Calculated properties

## monoclinic SnGe2Br6 (C2/m)
LDA results
electron band mass: 0.35 m_e

## LaSH (P-6m2)
WC results
electron band mass: 0.37 m_e

## triclinic C12H8N2Se4 (P-1)
r²SCAN+D3(BJ) results
electron band mass: 0.51 m_e

## tetragonal BeCN2 (I-42d), -0.75% equibiaxial strain in (001)
HSE results
electron band mass: 0.86 m_e

## monoclinic GeH3F (P21/c)
HSE06+D3 results
electron band mass: 0.59 m_e

## orthorhombic SiI3F (Pnma), 4.5 GPa
PBEsol+D3(BJ) results
electron band mass: 0.73 m_e

## tetragonal AuRbCs4O2S (P4/mmm)
TASK results
electron band mass: 1.02 m_e

## triclinic C10H10O4S2 (P-1), 4 GPa
HSE06+D3 results
electron band mass: 1.26 m_e

## rhombohedral CuCAsS (R3m)
GGA-PBEsol results
electron band mass: 0.78 m_e

## monoclinic BAl3As2P2 (Pm)
GGA-PBEsol results
electron band mass: 0.36 m_e

## trigonal Al3In3P2As4 (P3m1)
r²SCAN results
electron band mass: 0.09 m_e

## rhombohedral LuSiO (R-3m)
r²SCAN results
remark: doubtful
electron band mass: 0.81 m_e

## monoclinic NaHSe (C2/m)
HSE06+D3(BJ) results
electron band mass: 0.35 m_e

## rhombohedral Al3B4N7 (R3m), ε_[11-20] = -1%, uniaxial
r²SCAN results
electron band mass: 0.42 m_e

## orthorhombic TlGaO2 (thallium gallium oxide) (Ima2)
GGA-PBEsol results
electron band mass: 0.47 m_e

## triclinic C3H5N9 (P-1), -3% equibiaxial strain in (001)
rVV10 results
electron band mass: 2.40 m_e